Simulation summary

Compound & Space group & Case & Theory & Remark & Result & observed \\
\hline
LaCoSn5 & P4/mmm & - & r²SCAN & - & dNN(Co–Sn) 2.75 angstrom; dNN(La–Sn) 3.28 angstrom & - \\
Au4GeSb3Sr2 & P-4m2 & - & r2SCAN+rVV10 & - & DOS at the Fermi level (SOC included) 0.34 per eV per atom & - \\
B2Nb2Ru5V & P4/mbm & ruthenium-99 Mössbauer spectra & r²SCAN & - & average isomer shift relative to Ru metal -0.07 mm/s & - \\
InPd5Te & P4/mmm & - & r²SCAN & - & unscreened Drude ħω_p 3.52 eV; smallest principal Drude plasma energy ħω_p 3.43 eV; plasmonic quality factor −ε1/ε2 at 633 nm 0.55; percentage of solar radiation absorbed by an opaque slab 36 %; daylight transmittance of a 10 nm film 24 %; hyperbolic window width 0.00 eV & - \\
CaGe2IrPd & I-4m2 & - & r²SCAN & - & lightness (L*) 75; CIE a* 0.00; color parameter b* 12; CIELAB chroma C* 12 & - \\
CeO6Ra2Re & Fm-3m & - & r2SCAN+U & - & highest spin moment in any atom-centred sphere 1.24 μB & - \\
B5F3O7Pb & Cmc2_1 & - & r²SCAN & - & electron effective mass along b 1.5 m₀; me*[001] 4.5 m₀; a-axis electron effective mass 27 m₀ & - \\
Sr2RhAs & P21/m & - & HSE & - & theoretical Eg 0.2 eV & - \\
Sc4Rh2Au & R-3m & - & r²SCAN & - & PDOS(EF) of scandium 3d orbitals per eV per atom of Sc 0.42; PDOS(EF) of rhodium 4d orbitals per eV per atom of Rh 0.13; PDOS(EF) of gold 5d orbitals per eV per atom of Au 0.037 & - \\
Sr2Rh3IrGa4 & P-4m2 & - & r²SCAN & metallic, and in good metals electrons carry most of the heat & bulk/shear modulus ratio 2.97; longitudinal elastic wave velocity (vl) 4.32 km/s; transverse acoustic velocity 2.09 km/s; average speed of sound 2.34 km/s; TD 261 K; minimum lattice thermal conductivity κ_min 0.66 W m⁻¹ K⁻¹ & - \\
LiNaS3Ti & P2_1/m & - & r2SCAN+SOC & - & spin-orbit-induced spin splitting in the valence band 0.00 meV; α (VB spin splitting) 0.00 eV Å; spin splitting of the conduction band 0.00 meV; spin-splitting parameter α of the conduction band 0.00 eV Å & - \\
F6PdTc & R-3 & - & r²SCAN & - & hole eff. mass (ab plane) 9.5 m₀; c-axis hole mass mh,c 8.4 m₀ & - \\
Br12CdMn5 & C2/m & - & r2SCAN+U+rVV10 shifted to the HSE06 gap & - & direct optical absorption onset E_onset at 1 μm⁻¹ 4.67 eV; theoretical onset–gap separation (E_onset − E_gap) 0.53 eV; direct optical absorption onset E_onset at 10 μm⁻¹ 5.45 eV; α at 589 nm (direct transitions only) 0.00 per μm; ideal solar cell efficiency for a 0.5 μm thick absorber with direct absorption only 0.0 % & - \\
HgThF6 & Fm-3m & - & HSE & - & theoretical smallest direct band-gap energy Eg,dir 6.21 eV; theoretical electronic band gap Eg with SOC included 5.39 eV; theoretical smallest direct gap including spin–orbit coupling (SOC) 6.03 eV & - \\
GaPd6Y & P4/mmm & - & r²SCAN & - & ΔHf -0.7 eV/atom & - \\
PdSi2Y6 & P-62m & - & r²SCAN & - & PDOS(EF) of yttrium 4d orbitals per eV per atom of Y 0.78; PDOS(EF) of palladium 4d orbitals per eV per atom of Pd 0.18; PDOS(EF) of silicon 3p orbitals per eV per atom of Si 0.33 & - \\
CsCoAcF6 & Imma & - & r2SCAN+U & - & dNN(Co–F) 2.02 angstrom; dNN(Ac–F) 2.45 angstrom; dNN(Cs–F) 3.05 angstrom & - \\
Pd5ScZr4 & P4/mmm & - & r²SCAN & - & wavelength at the reflectance minimum 420 nm; reflectivity at the bottom of the spectral dip 25 % & - \\
F9Mg2PbRb3 & P-3m1 & - & r²SCAN & - & me* (∥ ab) 2.9 m₀; me*[001] 7.8 m₀ & - \\
YbAl2 & Fd-3m & - & r²SCAN & - & modulus of rigidity (G) 55.9 GPa; modulus of elasticity 133 GPa; Poisson's ratio σ 0.19; crystal density 6.29 g/cm3; hydrostatic bulk modulus 71.2 GPa; universal anisotropy factor AU 0.01 & Poisson's ratio = 0.102, density = 6.168 g/cm³ (X-ray density), bulk modulus = 47.5 GPa (approximate value) \\
AlCuS4Ti & Imma & - & r²SCAN & - & 3d-projected electron count per Cu site in the occupied bands 9.7; mean energy of the filled copper 3d states measured from the Fermi level -2.06 eV; 3p-projected electron count per Al site in the occupied bands 1.7; 3d-projected electron count per Ti site in the occupied bands 2.5; mean energy of the filled titanium 3d states measured from the Fermi level -3.40 eV; 3p-projected electron count per S site in the occupied bands 4.7 & - \\
Cu4Se3Tl & P4/mmm & - & r²SCAN & - & unscreened Drude ħω_p 2.39 eV; smallest principal Drude plasma energy ħω_p 1.20 eV; first (lowest) plasmon energy 1.03 eV; width of the transparency window above the plasmon 0.10 eV; percentage of solar radiation absorbed by an opaque slab 67 %; daylight transmittance of a 10 nm film 48 % & - \\
CrF7Rb3 & P4/mbm & - & r2SCAN+U & - & average Bader charge of Rb 0.92 e; average Bader charge of Cr 2.32 e; average Bader charge of F -0.72 e & - \\
HILu & R-3m & - & r2SCAN+rVV10 & - & dNN(Lu–H) 2.11 angstrom; dNN(Lu–I) 3.02 angstrom & - \\